Computed values

GGA-PBEsol gives ordered Hg₀.₇₅Zn₀.₂₅Se (Amm2) (biaxially strained by +1.5% in the (100) plane, cell otherwise fixed) an E_strain of 4.234 meV per atom and an average in-plane normal stress (+ tensile, − compressive) of 1.739 GPa. GGA-PBEsol gives In₆CN₂ (C2/m) a DOS near E_F (about ±0.2 eV) of 0.233 states/eV per atom. PET-OMat-S (machine-learned potential) predicts that PtNb (Pnma) has a frequency of the lowest Γ-point optical mode (negative values denote imaginary frequencies) of 36.47 cm⁻¹. MACE-MPA-0 (machine-learned potential) predicts that GaTi₆N (R3̄) (remark: without LO-TO splitting) has a highest Γ-point phonon frequency of 505 cm⁻¹. HSE06@PBE gives a freestanding sheet of CdI₂ an IP of 6.9 eV. PET-OMat-S (machine-learned potential) predicts that Nb3RhCo4Ir4 (P2/m) (remark: without LO-TO splitting) has a highest Γ-point phonon frequency of 237 cm⁻¹. r²SCAN predicts that YCa₃ (Cmmm) has a DOS near E_F (about ±0.2 eV) of 1.677 states/eV per atom, a mean Fermi velocity ⟨v_F⟩ of 1.891 10⁵ m/s and a relative energy E_rel (reference: P4/nmm structure) of 55.23 meV per atom. GGA-PBEsol predicts that BiInNi₂ (P4mm) has a frequency of the lowest Γ-point optical mode (negative values denote imaginary frequencies) of 58.14 cm⁻¹. MACE-MPA-0 (machine-learned potential) predicts that Sr2HfNbO6 (P4/mmm) has a frequency of the lowest Γ-point optical mode (negative values denote imaginary frequencies) of -44.11 cm⁻¹. rVV10 gives TaHfSe₃Te (P3m1) a K_0 of 37 GPa. SevenNet-0 (machine-learned potential) gives Ru₂V₃ (P4/mmm) a volume of 14 Å³/atom. HSE gives Sc4Si3GeO14 (R-3m) a length of lattice vector a of 6.605 Å, a c-axis lattice parameter of 16.28 Å, a density of 4.541 g/cm^3 and an avg. NN distance r_NN of 1.850 Å.